DFT results

When the reaction SiH2Cl2(g) → SiHCl2* + H* (dissociative adsorption) at the two atoms of one dimer (bare Ge and bare Ge) on clean (001) surface of silicon with 2×1 periodicity (A = 2.36 nm² per surface cell) is calculated with rev-vdW-DF2//r2SCAN+rVV10 (remark: not checked against measurements), the precursor-state adsorption energy before reaction (negative = bound) is -0.43 eV and the reaction energy with the separated reactants as the zero of energy, to the product is -1.44 eV.